Calculated properties

Formula; Space group; Method; Remark; Result
NaBrF2; P63/mmc; DFT (LDA); doubtful; "mean electronic relative permittivity 2.581; long-wavelength refractive index (mean over directions) 1.607"
AlLaPtAu; R3m, rhombohedral; DFT (PBEsol); -; bulk modulus 102 GPa